Q: What does r2SCAN+D3(BJ) give for hexagonal Rb₅AgSe₃ (#189) (remark: doubtful)?
A: The hole eff. mass (directional harmonic avg.) is 2.678 m0.

Task: estimate the DFT-PBE result for triclinic Na₄TeO₅ (#2) (at a pressure of 8 GPa) (remark: doubtful).
Answer: hole eff. mass (directional harmonic avg.) 6.189 m0

Task: estimate the DFT-PBEsol result for tetragonal In₂GaScN₄ (#82) ((100) biaxial strain, ε_∥ = +2.4%, ε_⊥ = 0) (remark: doubtful).
Answer: hole eff. mass (directional harmonic avg.) 2.022 m0

Q: What does PW91 give for orthorhombic Sc₂AlN₃ (#44) (using the In₂AlN₃ cell parameters)?
A: The hole eff. mass (directional harmonic avg.) is 2.213 m0.

Task: estimate the rSCAN result for tetragonal AlTaO₄ (aluminium tantalate) (#115) (remark: doubtful).
Answer: hole eff. mass (directional harmonic avg.) 1.038 m0

Q: What does DFT-PBE give for monoclinic Sc₄InB₂N₇ (#8) (biaxially strained by +0.5% in the (001) plane)?
A: The hole eff. mass (directional harmonic avg.) is 0.627 m0, the total energy per atom referenced to zero strain is 0.369 meV/atom and the average in-plane stress (σ_xx + σ_yy)/2 (tensile > 0) is 1.145 GPa.

Q: What does DFT-PBEsol give for sillimanite (Al2SiO5) (Pnma) (+1.5% biaxial strain in the (100) plane)?
A: The hole eff. mass (directional harmonic avg.) is 2.371 m0, the total energy per atom referenced to zero strain is 4.258 meV/atom and the average in-plane stress (σ_xx + σ_yy)/2 (tensile > 0) is 4.486 GPa.

Q: What does DFT-PBE give for monoclinic lithium metazirconate (#15) (biaxially strained by +1% in the (001) plane) (remark: doubtful)?
A: The hole eff. mass (directional harmonic avg.) is 1.505 m0.

Task: estimate the DFT-PBEsol result for trigonal Ga₃ScAl₂N₆ (#157) (biaxially strained by +1% in the (0001) plane).
Answer: hole eff. mass (directional harmonic avg.) 1.015 m0, total energy per atom referenced to zero strain 2.468 meV/atom and average in-plane stress (σ_xx + σ_yy)/2 (tensile > 0) 3.694 GPa

Q: What does PBEsol+U give for trigonal TiSiO₄ (titanium orthosilicate) (#164)?
A: The hole eff. mass (directional harmonic avg.) is 1.201 m0.

Q: What does DFT-PBE give for tetragonal Ca₂TiGeN₄ (#82) (biaxially strained by -1% in the (001) plane)?
A: The hole eff. mass (directional harmonic avg.) is 2.170 m0, the total energy per atom referenced to zero strain is 0.879 meV/atom and the average in-plane stress (σ_xx + σ_yy)/2 (tensile > 0) is -0.963 GPa.

Task: estimate the DFT-PBE result for orthorhombic ordered Mg₀.₂₅Cd₀.₇₅Se (#38) (+1.5% uniaxial strain parallel to [100]).
Answer: hole eff. mass (directional harmonic avg.) 0.251 m0, total energy per atom referenced to zero strain 0.848 meV/atom and longitudinal stress in uniaxial tension (+) or compression (−) 0.642 GPa